Computed values

| compound | space group | system | functional | remark | result |
|---|---|---|---|---|---|
| CoIn2Sc3 | P4/mmm | - | DFT-HSE06 | - | cell volume per atom 20 Å^3/atom |
| O4PtRu | Cmmm | - | SevenNet-0 (machine-learned potential) | without LO-TO splitting | highest optical phonon frequency at Γ 647 cm⁻¹ |
| hcp Ag | P63/mmc | -2% isotropic strain within the (11-20) plane | DFT-HSE06 | - | N(E) within ~0.2 eV of EF 0.238 states/eV per atom; mean carrier speed at the Fermi energy 14.82 10⁵ m/s; strain-induced change in total energy 5.150 meV per atom; average in-plane stress (tensile positive) -2.723 GPa |
| HgO2Sr | P63/mmc | - | DFT-HSE06 | - | formation enthalpy -1.7 eV per atom |
| CuMgO2 | Cmme | [010] axis strained uniaxially by +3% | mBEEF | - | calculated band gap Eg 0.0 eV |
| ordered Hf0.5Zr0.25Ti0.25SSe | C2/m | - | HISS | - | calculated band gap Eg 1.3 eV |
| Br6F3Lu2Y | C2/m | [001] axis strained uniaxially by +0.5% | rVV10 | - | lowest zone-center optical phonon frequency (negative if imaginary) 39.91 cm⁻¹ |
| HIrS2 | R3m | - | TPSS | - | orientationally averaged effective hole mass (harmonic average) 0.989 mₑ |